B3LYP-D4/C-PCM with no outer waters gives [Cu(C2H2N3)(H2O)](aq) (linear, singlet, ligand bound by 1 ring N; ligand, in any protonation state: 1,2,3-triazole) a length of the O–H bond to the most positive H atom of 0.973 Å, a zero-point energy correction of 191.8 kJ mol⁻¹ and a copper coordination number (CN) of 2.
HSE06-D3//r²SCAN+rVV10 gives trisilylamine adsorbed on bare amorphous InGaZnO4 (coverage 0.86 per nm², reacted: split into Si3NH8 (on O and Zn) and H (on Ga), 1 Si-H bond opened) (remark: not checked against measurements; one small patch, and a learned potential made the glass; other products may be lower) an adsorption energy of the reacted state relative to the gas-phase molecule (negative if exothermic) of -3.10 eV.
scalar-relativistic r²SCAN gives an isolated Y⁰–La⁰ atom pair (most stable electronic state found within the spin-unrestricted approach) a 2M_S at R = 2.4 Å of 0.00.
ωB97M-V//r²SCAN+rVV10 gives bis(ethylcyclopentadienyl)ruthenium adsorbed on a full inhibitor layer of CF3COOH (bound by CF3COOH + NH2* → C2O2F3* + NH3; 3.4 per nm²), less one molecule per cell, on amorphous Si3N4 with 4.3×10¹⁴ cm⁻² NH2 and 4.3×10¹⁴ cm⁻² NH (surface cell area 1.16 nm²) (remark: not checked against measurements; one patch of a glass that a learned potential made; the slab has a lower form) a molecular ΔE_ads (negative for binding) of -0.98 eV.
ωB97M-V//ωB97X-D3(BJ) predicts that the gas-phase DI channel e⁻ + FeOBr → 2e⁻ + FeO⁺ + Br (remark: not checked against measurements) has a reaction threshold energy from thermochemistry at 0 K of 11.96 eV.
transition-state theory on rev-vdW-DF2//r²SCAN+rVV10 gives the reaction [C4H11O3P]* + Ru(chd)(CO)3 → [C4H11O3P]Ru(chd)(CO)2* + CO (Ru(chd)(CO)3 = tricarbonyl(1,3-cyclohexadiene)ruthenium) at a full inhibitor layer of butylphosphonic acid (bound by BuPO3H2 → PC4H10O3* + ½ H2; 5.7 per nm²) on bare Ru(0001) (1.57 nm² cell, gas at 10 Pa) (remark: not checked against measurements; from a constrained structure, not a true saddle; the reference layer relaxed to a lower form; with estimated vibrations) a lg(k/s⁻¹) for the reaction starting from the adsorbed state, 250 °C of -66.2.
DFT-LDA predicts that a perovskite cell of 4 SrTiO3 units with 1 of its titanium atoms replaced by zirconium ((111)-oriented film under 0% biaxial strain, space group P1, pseudocubic axes with a ≤ b ≤ c) (remark: not checked against measurements; for one orientation of the dopants; omits the quantum motion that keeps real SrTiO3 non-polar; includes local shifts around the defects) has an average a-axis polar displacement of titanium atoms of 0.029 Å, a mean polar displacement Δ_Ti along b of 0.034 Å and a site-averaged Ti polar displacement δc of 0.076 Å.
LAK on r²SCAN geometries gives an O atom (bonded to 1 In and 3 Ga; to 1 In and 2 Ga without the defect; 2.84 Å from the defect) at interstitial H (charge -1; as H on metal; nearest metals Ga at 1.6 Å, Ga at 1.7 Å, Ga at 2.9 Å, Ga at 3.1 Å and Ga at 3.2 Å) in non-crystalline In–Ga–Zn oxide with [In]:[Ga]:[Zn] = 1:4:1 (remark: such values missed their lab check; a learned potential made the glass; usually not the lowest form at this charge) a ¹⁷O QCC (C_Q) of 2.12 MHz.
BEEF-vdW on rescaled rev-vdW-DF2 geometries gives substitutional Cl at the Si site 3.0 Å below the Co/Si-terminated CoSi(100) surface (remark: the same calculation in rev-vdW-DF2 missed its lab check on pure metals; the clean slab may be magnetic) an E_sub (Cl from HCl(g) − ½H2(g), Si to Si(s)) of 4.93 eV.
scalar-relativistic CCSD(T) gives an isolated Si⁰–Mo⁰ atom pair (lowest-energy electronic solution found, head-on encounter, energy as ECM) (remark: not checked against measurements) a minimum approach distance at an energy of 3000 eV of 0.3489 Å.
r²SCAN+rVV10//rev-vdW-DF2 gives solid Zn4(C4H10NO)3(OMe)(Me)4 (C4H10NO has SMILES CCN([O-])CC) (molecular crystal, space group R3, 1 formula unit per primitive cell) (remark: the same calculation in rev-vdW-DF2 missed its lab check on differences between like compounds) an electronic sublimation energy (no vibrational corrections) of 149.1 kJ mol⁻¹ and a solid-to-gas enthalpy change at 298 K of 145.8 kJ mol⁻¹.
r²SCAN+rVV10 gives the reaction MoOF4 → MoOF4* (between the inhibitors) at a full inhibitor layer of butanethiol (bound by BuSH → C4H9S* + ½ H2; 5.6 per nm²), less one molecule per cell, on bare (100) face of TiN (surface cell area 1.78 nm²) (remark: not checked against measurements; the adsorbed precursor is ionized, so this holds only at about one per cell; the reference layer relaxed to a lower form; the top may be a constrained point on the way into the layer) an activation barrier relative to the adsorbed state of 0.40 eV.